First-principles data

formula, space group, system, theory, remark, workfunction [eV], experiment
1T-CoTe₂, -, "nanosheet, 1-layer-thick film", PBE+D2, -, 4.87, -
NiAg, No. 221, "(110) surface, 12.7-Å-thick slab", PBE, -, 4.52, -
SnSi₄C₃Ge₂, No. 160, "(112̄0) surface, 7.0-Å-thick slab", WC, -, 4.52, -
Ta₃B₂, -, "film, in (100) orientation,, ≈9-Å-thick layer", r²SCAN, -, 4.17, -
alpha-MoSi₂, -, "(001) surface, 11.8-Å-thick slab", LDA, -, 4.64, MoSi2 (I4/mmm): work function 4.73 eV
Al, Fm-3m, "(110) surface, 4.3 Å film", rSCAN, -, 4.32, "work function 4.06 eV (fcc, (110) face)"
ZrSnSe₄, -, "neutral selenium-on-tin antisite in a sheet, 36 atoms per supercell", PBE, doubtful, 5.81, -
NbMoN₂, No. 156, "(112̄0) surface, 4.4-Å-thick slab", r²SCAN, -, 3.73, -
SrCaPt₂Cd, No. 44, "(010) surface, 11.7-Å-thick slab", PBEsol, -, 3.29, -
PtTe, No. 166, "nanosheet, 1-layer-thick film", LDA, -, 4.78, -
Cu₂PdSn, No. 11, "(010) surface, 6.6-Å-thick slab", PBEsol, -, 4.74, -
TaNb2N3, Amm2, "(010) surface, 7.4 Å film", r²SCAN, -, 4.29, -